First-principles data

monoclinic Ag8CuCd3Sn4Se12S4 (Cm, No. 8)
functional: r²SCAN+rVV10
enthalpy of formation: -0.35 eV/atom

cubic ScZr3 (Pm-3m, No. 221)
functional: r²SCAN+rVV10
enthalpy of formation: 0.06 eV/atom

trigonal Ce2(CN2)N2 (P-3m1, No. 164)
functional: r2SCAN
enthalpy of formation: -1.24 eV/atom

Fe4CoIn2 (R-3m)
functional: r2SCAN
enthalpy of formation: 0.12 eV/atom

Pr15YI16O80 (C2)
functional: r2SCAN
enthalpy of formation: -1.56 eV/atom

orthorhombic CuNi3O6 (Cmmm, No. 65)
functional: r2SCAN
enthalpy of formation: -0.94 eV/atom

double perovskite Ca2FeReO6
functional: r2SCAN
enthalpy of formation: -2.42 eV/atom

tetragonal lithium indium oxide
functional: r2SCAN
enthalpy of formation: -1.95 eV/atom

MgZrN2 (I41/amd)
functional: HSE06
enthalpy of formation: -1.49 eV/atom

Mg3Fe3(AsO4)4 (P21/c)
functional: r²SCAN+U
enthalpy of formation: -1.90 eV/atom

hexagonal ErRhSn (P-62m, No. 189), NSP calculation
functional: r2SCAN
enthalpy of formation: -0.98 eV/atom

trigonal PbMg17Zn18Se18S18 (P3m1, No. 156)
functional: r²SCANh
enthalpy of formation: -1.24 eV/atom